amorphous ternary oxide containing gallium and zinc in a mole ratio of 1 to 1, Zn atom (bonded to 4 O; 3.70 Å from the defect) at interstitial H (charge +1; as a hydroxyl; nearest metals Zn at 2.3 Å, Zn at 2.3 Å, Ga at 2.4 Å, Zn at 2.5 Å and Ga at 3.0 Å) by r2SCAN (remark: not checked against measurements; a learned potential made the glass; without the cell's charged background, about 0.2 eV higher per unit of positive charge; with the core hole its sign may differ) → Zn 1s binding energy shift without final-state effects, relative to the Zn average in the defect-free film 0.17 eV, change in the atom's initial-state Zn 1s binding energy on introducing the defect 0.09 eV
In-Ga-Zn oxide (amorphous, 2:1:2 metal atomic ratio), Zn atom (bonded to 5 O; 2.83 Å from the defect) at two interstitial H from a split H2 (charge 0; as one H on metal and a hydroxyl; the metals nearest to either H are Zn at 1.6 Å, In at 2.7 Å, In at 2.8 Å, Zn at 2.8 Å and In at 3.1 Å) by r2SCAN (remark: not checked against measurements; a learned potential made the glass; with the core hole its sign may differ) → Zn 1s binding energy shift without final-state effects, relative to the Zn average in the defect-free film 0.01 eV, change in the atom's initial-state Zn 1s binding energy on introducing the defect 0.28 eV
amorphous ternary oxide containing indium and zinc in a mole ratio of 1 to 5, Zn atom (bonded to 5 O; 3.55 Å from the defect) at interstitial H (charge -1; as a hydroxyl; nearest metals Zn at 2.4 Å, Zn at 2.4 Å, In at 2.6 Å, Zn at 2.7 Å and In at 2.9 Å) by r2SCAN (remark: not checked against measurements; a learned potential made the glass; it may ionize in a larger cell; metals trap two of the electrons, and in HSE06 such forms are almost never as stable as charge +1; without the cell's charged background, about 0.2 eV higher per unit of positive charge; with the core hole its sign may differ) → Zn 1s binding energy shift without final-state effects, relative to the Zn average in the defect-free film -0.03 eV, change in the atom's initial-state Zn 1s binding energy on introducing the defect 0.04 eV
amorphous In-Ga-Zn oxide (In:Ga:Zn = 2:1:1), Zn atom (bonded to 4 O; 3.34 Å from the defect) at an O vacancy (charge 0; the missing O was bonded to 1 In and 2 Ga; nearest metals Ga at 1.1 Å, Ga at 1.7 Å, In at 2.6 Å, In at 3.0 Å and Zn at 3.3 Å) by r2SCAN (remark: not checked against measurements; a learned potential made the glass; with the core hole its sign may differ) → Zn 1s binding energy shift without final-state effects, relative to the Zn average in the defect-free film 0.15 eV, change in the atom's initial-state Zn 1s binding energy on introducing the defect -0.17 eV
amorphous ternary oxide containing gallium and zinc in a mole ratio of 2 to 1, Zn atom (neighbours O at 1.97, 2.00 and 2.02 Å; H at 1.69 Å; nearest metal Zn at 2.91 Å; 1.69 Å from the defect) at an O vacancy holding one H (charge -1; as H on metal; the missing O was bonded to 2 Ga and 2 Zn; nearest metals Ga at 1.8 Å, Zn at 2.1 Å, Zn at 2.1 Å, Ga at 2.4 Å and Ga at 3.3 Å) by r2SCAN (remark: not checked against measurements; a learned potential made the glass; metals trap two of the electrons; includes a lasting rearrangement of the glass; without the cell's charged background, about 0.2 eV higher per unit of positive charge; with the core hole its sign may differ) → Zn 1s binding energy shift without final-state effects, relative to the Zn average in the defect-free film 0.79 eV, change in the atom's initial-state Zn 1s binding energy on introducing the defect 0.42 eV
In-Ga-Zn oxide (amorphous, 1:1:4 metal atomic ratio), Zn atom (bonded to 4 O; 3.89 Å from the defect) at an O vacancy (charge 0; the missing O was bonded to 2 Ga and 2 Zn; nearest metals Ga at 1.5 Å, Ga at 1.6 Å, Zn at 2.5 Å, Zn at 2.8 Å and Zn at 3.3 Å) by r2SCAN (remark: not checked against measurements; a learned potential made the glass; includes a lasting rearrangement of the glass; with the core hole its sign may differ) → Zn 1s binding energy shift without final-state effects, relative to the Zn average in the defect-free film -0.11 eV, change in the atom's initial-state Zn 1s binding energy on introducing the defect -0.16 eV
In-Ga-Zn oxide (amorphous, 2:1:3 metal atomic ratio), Zn atom (bonded to 4 O; 2.24 Å from the defect) at two interstitial H from a split H2 (charge 0; as one H on metal and a hydroxyl; the metals nearest to either H are Zn at 1.7 Å, Zn at 1.8 Å, Zn at 2.2 Å, In at 2.6 Å and In at 2.8 Å) by r2SCAN (remark: not checked against measurements; a learned potential made the glass; with the core hole its sign may differ) → Zn 1s binding energy shift without final-state effects, relative to the Zn average in the defect-free film -0.02 eV, change in the atom's initial-state Zn 1s binding energy on introducing the defect 0.23 eV
amorphous ternary oxide containing indium and zinc in a mole ratio of 1 to 2, Zn atom (bonded to 4 O; 2.69 Å from the defect) at interstitial H (charge +1; as a hydroxyl; nearest metals Zn at 2.4 Å, Zn at 2.5 Å, Zn at 2.6 Å, Zn at 2.7 Å and In at 2.7 Å) by r2SCAN (remark: not checked against measurements; a learned potential made the glass; without the cell's charged background, about 0.2 eV higher per unit of positive charge; with the core hole its sign may differ) → Zn 1s binding energy shift without final-state effects, relative to the Zn average in the defect-free film 0.01 eV, change in the atom's initial-state Zn 1s binding energy on introducing the defect 0.13 eV
In-Ga-Zn oxide (amorphous, 5:1:6 metal atomic ratio), Zn atom (bonded to 4 O; 3.57 Å from the defect) at interstitial H (charge -1; as H on metal; nearest metals Zn at 1.7 Å, Zn at 1.8 Å, Zn at 2.9 Å, Zn at 2.9 Å and In at 3.1 Å) by r2SCAN (remark: not checked against measurements; a learned potential made the glass; usually not the lowest form at this charge; without the cell's charged background, about 0.2 eV higher per unit of positive charge; with the core hole its sign may differ) → Zn 1s binding energy shift without final-state effects, relative to the Zn average in the defect-free film -0.05 eV, change in the atom's initial-state Zn 1s binding energy on introducing the defect -0.01 eV
amorphous In-Ga-Zn oxide (In:Ga:Zn = 1:1:2), Zn atom (bonded to 4 O; 3.28 Å from the defect) at an O vacancy holding one H (charge +1; as H on metal; the missing O was bonded to 1 Ga and 3 Zn; nearest metals Zn at 1.8 Å, Zn at 1.8 Å, Zn at 2.2 Å, Ga at 2.7 Å and Zn at 3.3 Å) by r2SCAN (remark: not checked against measurements; a learned potential made the glass; without the cell's charged background, about 0.2 eV higher per unit of positive charge; with the core hole its sign may differ) → Zn 1s binding energy shift without final-state effects, relative to the Zn average in the defect-free film 0.28 eV, change in the atom's initial-state Zn 1s binding energy on introducing the defect 0.14 eV
amorphous Ga-Zn oxide (Ga:Zn = 1:5), Zn atom (bonded to 4 O; 2.78 Å from the defect) at interstitial H (charge -1; as a hydroxyl; nearest metals Ga at 2.4 Å, Zn at 2.6 Å, Zn at 2.7 Å, Zn at 2.8 Å and Zn at 2.8 Å) by r2SCAN (remark: not checked against measurements; a learned potential made the glass; metals trap two of the electrons, and in HSE06 such forms are almost never as stable as charge +1; includes a lasting rearrangement of the glass; without the cell's charged background, about 0.2 eV higher per unit of positive charge; with the core hole its sign may differ) → Zn 1s binding energy shift without final-state effects, relative to the Zn average in the defect-free film 0.40 eV, change in the atom's initial-state Zn 1s binding energy on introducing the defect 0.17 eV
non-crystalline InGaZnO4 formed by cooling at 270 kelvin per picosecond, Zn atom (bonded to 4 O; 2.34 Å from the defect) at interstitial H (charge -1; as a hydroxyl; nearest metals Zn at 2.3 Å, Zn at 2.4 Å, In at 3.0 Å, Ga at 3.0 Å and In at 3.0 Å) by r2SCAN (remark: not checked against measurements; a learned potential made the glass; metals trap two of the electrons, and in HSE06 such forms are almost never as stable as charge +1; without the cell's charged background, about 0.2 eV higher per unit of positive charge; with the core hole its sign may differ) → Zn 1s binding energy shift without final-state effects, relative to the Zn average in the defect-free film -0.09 eV, change in the atom's initial-state Zn 1s binding energy on introducing the defect -0.08 eV